First-principles data

clean copper (111) surface, reaction Hf(NMe2)4 → C8H23HfN4* + H* (by C-H scission; Hf(NMe2)4 = tetrakis(dimethylamido)hafnium) at a full inhibitor layer of benzenethiol (bound by PhSH → C6H5S* + ½ H2; 5.4 per nm²), less one molecule per cell,, A = 1.48 nm² per cell
functional: r2SCAN+rVV10
remark: a surface atom is drawn up, over an unknown barrier; an unconfirmed saddle; the inhibitors move aside, over an unknown barrier
Bader charge of the reacting Cu atom at the transition state: 0.41 e
Bader charge of the reacting C atom at the transition state: 0.28 e
Bader charge of the reacting H atom at the transition state: -0.09 e

polar orthorhombic (Pca21) HfO₂ with In on 12.5% of the cation sites and compensating vacancies on 3.12% of the O sites, zero pressure, one Hf₂₈In₄O₆₂ SQS
functional: LDA
mean static permittivity (at fixed strain): 20.9
static permittivity along the long axis a (at fixed strain): 18.8
static permittivity along b (at fixed strain): 21.4
static permittivity along the polar axis c (at fixed strain): 22.4

LaAuBi₂ (P4/nmm, #129)
functional: r2SCAN
remark: without dispersion, so weakly bound layers or chains may lie too far apart
lattice constant a: 4.697 Å
lattice constant c: 10.223 Å

amorphous In-Ga oxide (In:Ga = 3:1), O atom (bonded to 3 In and 1 Ga; to 3 In without the defect; 3.38 Å from the defect) at an O vacancy (charge +2; the missing O was bonded to 3 In and 1 Ga; nearest metals Ga at 1.9 Å, In at 2.3 Å, In at 2.5 Å, In at 2.5 Å and In at 3.4 Å)
functional: r2SCAN
remark: such values missed their lab check; a learned potential made the glass; includes a lasting rearrangement of the glass
quadrupole coupling C_Q of ¹⁷O: -1.93 MHz
field-gradient asymmetry η: 0.39

tetragonal (P42/nmc) Hf0.5Zr0.5O2 with Gd on 6.25% of the cation sites and compensating vacancies on 1.56% of the O sites, clamped to the polar phase's (111) plane at +3% biaxial strain, in its own lowest orientation, one quasi-random Hf15Zr15Gd2O63 cell
functional: r2SCAN+rVV10
remark: the tetragonal cell is distorted, and is tetragonal only on average
volume per cation site: 34.60 Å³
mean in-plane stress (positive if tensile): 5.2 GPa

rearranged form of bare β-Si3N4(0001), after replacing 2 N by 3 O at 4.0 places per nm², reaction 2 N(surface) + 3/2 O2(g) → 3 O(surface) + N2(g), surface area of 1.50 nm² per cell
functional: RPBE//r2SCAN+rVV10
remark: not checked against measurements; a rebuilt layer, which a real surface needn't reach; its edge-sharing tetrahedra may be unusually reactive
mean reaction energy (from zero up to this coverage): -10.19 eV

amorphous InGaZnO4 of low density (5.24 g/cm³), In atom (bonded to 4 O and 1 H; to 6 O without the defect; 1.93 Å from the defect) at an O vacancy holding two H (charge 0; as two H on metals; the missing O was bonded to 2 In and 2 Zn; nearest metals Zn at 2.1 Å, In at 2.2 Å, Zn at 2.6 Å, In at 3.2 Å and Ga at 3.4 Å)
functional: r2SCAN
remark: such values missed their lab check, which had only other elements; a learned potential made the glass; includes a lasting rearrangement of the glass; the sign means little, as η is near 1
quadrupole coupling C_Q of ¹¹⁵In: -194 MHz
field-gradient asymmetry η: 0.90

splitting of a free SiHClBr₂ molecule into neutral SiHClBr and Br fragments
functional: PBE0-D3(BJ)//ωB97X-D3(BJ)
remark: not checked against measurements
bond dissociation energy at 0 K: 3.85 eV

on Ir(211), the step Ir(cyclo-C(CHCH₃)CHCHCHCH)(a) → Ir(a) + cyclo-C(CHCH₃)CHCHCHCH(a)
functional: rev-vdW-DF2
remark: the saddle has no imaginary mode on a rigid slab
Ir-C distance in the transition state (breaking bond): 2.73 Å
net Bader charge on the adsorbate in the transition state: -0.25 e
zero-point correction to the forward barrier: -0.03 eV

4H-silicon carbide, Ta in an interstitial position (Taᵢ), energetically preferred configuration in each charge state
functional: HSE06
remark: not checked against measurements
relaxation volume (charge +3, Fermi level at the valence band top): 17.9 Å³
relaxation volume (charge +3, Fermi level at the conduction band bottom): 19.1 Å³
slope of the formation energy with tensile biaxial strain in the (001) plane (charge +3, Fermi level at the valence band top): -485 meV/%
slope of the formation energy with tensile strain under uniaxial stress along [100] (charge +3, Fermi level at the valence band top, minimum over orientations): -207 meV/%
slope of the formation energy with tensile strain under uniaxial stress along [100] (charge +3, Fermi level at the valence band top, maximum over orientations): -184 meV/%

hydroxylated monoclinic HfO2(-111), with 2.3 terminal OH and 2.3 bridging OH per nm², Hf atom (in C6H18HfN3O3; bonded to 3 N and O, and to 2 O of the surface) of the adsorbed product of the step O-Hf(NMe2)3* + O3 → O-Hf(NMe2)2(NMeCH2-OOOH)* (earlier: Hf(NMe2)4 binds at O-H and loses NMe2 as HNMe2), coverage 0.76 per nm²
functional: HSE06 ΔSCF on r2SCAN+rVV10 geometries
remark: its lab check passed, but had no case like this; the product may have lower forms; less sure for a transition metal in a compound
core-level Hf 4f7/2 binding-energy shift (relative to the substrate's own line): -0.69 eV

c-silicon, substitutional S dopant (SSi), charge +1, spin 1/2, about C3v symmetry, nucleus: S with 4 Si at 2.42 to 2.46 Å, part of the defect, 2.45 Å from the atom with the most spin
functional: r2SCAN on HSE06 geometries
remark: the isotropic part lacks core polarization
isotropic ³³S hyperfine coupling a: 308 MHz
axial ³³S hyperfine coupling b (A∥ = a + 2b): 0.32 MHz

(111) surface of non-polar orthorhombic (Pbcn) ZrO2, with water at a chemical potential of -1.5 eV from a free molecule's energy at 0 K, lowest termination found
functional: r2SCAN+rVV10
remark: this method missed its lab check; the Pbcn crystal isn't quite a minimum
surface energy: 1.35 J/m²

the fcc Cu(111) / C40 NbSi2(0001) junction, listed from the bottom up, matched at 4:1 surface cells, strained by up to 2.7%, each crystal's close-packed rows turned from the last one's by 28°
functional: r2SCAN
remark: an idealized interface
net Bader charge per area of the lower Cu: -1.9 e/nm²
net Bader charge per area of the upper NbSi2: 1.9 e/nm²

interstitial O at the 180° domain wall on (010) in polar orthorhombic (Pca21) Hf0.5Zr0.5O2, opposite sign of tetragonal distortion in the two domains, no polar-layer offset, local Pbca structure, cations layered along [001], defect of charge -2 at fractional coordinates (0.5, 0, 1) of the paraelectric parent, wall area 53 Å² per defect, oxygen crosses the cation plane as the wall moves
functional: r2SCAN on r2SCAN+rVV10 geometries
remark: not checked against measurements
barrier for the same area of wall without the defect: 0.774 eV

Cl at the coincidence interface of Cu(111) with Si-terminated 3C-SiC(111), one solute atom per 0.72 nm², matched at 13:9 surface cells, rotated by 13.9°, SiC strained by -1.4% and -1.4%
functional: r2SCAN
remark: not checked against measurements; an idealized interface, with no sites tried inside the SiC; the conductor would break within itself first; includes a transfer of charge that parted faces wouldn't have
free-surface segregation energy from a substitutional site in bulk Cu (negative if bound) (solute on the SiC fracture surface): -5.07 eV

one Sn adatom on unsupported puckered single-layer SnS
functional: r2SCAN+rVV10
remark: such values missed their lab check
transition level above valence band (0/-1): 1.51 eV
transition level below conduction band (0/-1): 0.36 eV
transition level relative to the vacuum level (0/-1): -3.44 eV

amorphous Ga-Zn-O with Ga:Zn = 1:5, Zn atom (bonded to 4 O at 1.95 to 2.03 Å), quenched, defect-free, sample ID 2
functional: r2SCAN
remark: such values missed their lab check; a learned potential made the glass
quadrupole coupling C_Q of ⁶⁷Zn: -11.8 MHz
field-gradient asymmetry η: 0.55

aqueous oxidation of the Ge-Si bond of GeH2-Si on an edge of a ten-atom cage cut from silicon and capped with H, as on a (100) face, with Si elsewhere (a cluster model of SiGe) by HO2⁻, reactants plus 3 explicit H2O, etchant conc. 1 M, multistep oxidative route
functional: LC-ωPBE-D3(BJ)/SMD//B3LYP-D4
remark: this method missed its lab check
Gibbs energy of the reactant complex relative to the separated reactants (25 °C): 28.6 kJ/mol
Gibbs energy of the first transition state relative to the separated reactants (Si-O forms, 25 °C): 41.7 kJ/mol
Gibbs energy of the intermediate relative to the separated reactants (with the bond whole, 25 °C): 30.9 kJ/mol
Gibbs energy of the second transition state relative to the separated reactants (Ge-O forms, Ge-Si breaks and O-O breaks, 25 °C): 93.1 kJ/mol
Gibbs energy of the product complex relative to the separated reactants (25 °C): -373.1 kJ/mol

hydroxylated α-Al2O3(0001), with 15.3 bridging OH per nm², Cl atom (in Cl2Ti; bonded to Ti; one of 2 alike) of the adsorbed product of the step O-H* + O-TiCl3* → (O)2TiCl2* + HCl (earlier: TiCl4 binds at O-H and loses Cl as HCl), coverage 0.73 per nm²
functional: HSE06 ΔSCF on r2SCAN+rVV10 geometries
remark: not checked against measurements; the product may have lower forms
core-level Cl 2p3/2 binding-energy shift (relative to Cl bonded to Ti in gaseous TiCl4): -3.69 eV

polar o-ZrO₂ with 18.8% of the cations replaced by Ce, zero pressure, one Zr₂₆Ce₆O₆₄ SQS
functional: PBEsol
remark: not checked against measurements
Hill bulk modulus: 207 GPa
Hill shear modulus: 88 GPa

amorphous In-Ga-Zn oxide (In:Ga:Zn = 2:1:2), O atom (bonded to 2 In, 1 Ga and 1 Zn; 2.36 Å from the defect) at interstitial H (charge -1; as a hydroxyl; nearest metals Zn at 2.5 Å, In at 2.6 Å, Ga at 2.6 Å, Zn at 2.6 Å and Zn at 2.7 Å)
functional: r2SCAN
remark: such values missed their lab check; a learned potential made the glass; it may ionize in a larger cell; metals trap two of the electrons, and in HSE06 such forms are almost never as stable as charge +1
quadrupole coupling C_Q of ¹⁷O: 2.72 MHz
field-gradient asymmetry η: 0.59

one In atom on free-standing monolayer h-BN with a six-atom hole (one ring), where it lands, in a periodic sheet of 66 atoms
functional: HSE06+rVV10 on r2SCAN+rVV10 geometries
highest filled level relative to the vacuum (on the atom's side): -5.50 eV
lowest empty level relative to the vacuum (on the atom's side): -4.08 eV

gas-phase dissociative electron attachment e⁻ + MoO2Cl(OiPr) → MoOCl(OiPr) + O⁻
functional: PBE0-D3(BJ)//ωB97X-D3(BJ)
remark: not checked against measurements
thermochemical threshold energy at 0 K: 4.77 eV